When CLa$_{6}$P$_{2}$S$_{3}$ [C2/m] is calculated with r2SCAN+rVV10, the single-crystal elastic constant C11 is 178 GPa, the single-crystal elastic constant C12 is 33.1 GPa, the single-crystal elastic constant C13 is 39.1 GPa, the single-crystal elastic constant C22 is 147 GPa, the single-crystal elastic constant C23 is 74.5 GPa and the single-crystal elastic constant C33 is 139 GPa.

We ran r²SCAN on BHNa$_{2}$O$_{2}$ [Cmcm] and found that its absolute value of the nuclear quadrupole coupling constant of hydrogen is 0.118 MHz, its maximum hydrogen nuclear quadrupole resonance (NQR) frequency is 0.091 MHz, its electric field gradient V$_{zz}$ at B is 2.90 ×10²¹ V/m², its (V$_{xx}$ − V$_{yy}$)/V$_{zz}$ at the B site is 0.41, its absolute value of the nuclear quadrupole coupling constant of boron is 2.84 MHz and its maximum boron nuclear quadrupole resonance (NQR) frequency is 1.46 MHz.